Co6Ni7Cu (P3m1, #156), silver incorporated on the nickel sublattice (Ag_{Ni}) (site 6 of 7), x_Ag = 14.3%
functional: PBEsol
lattice constant a: 2.499 Å
lattice constant c: 28.41 Å
mean distance from the doped site to its 12 nearest neighbours: 2.623 Å
change in volume per atom: 4.985 %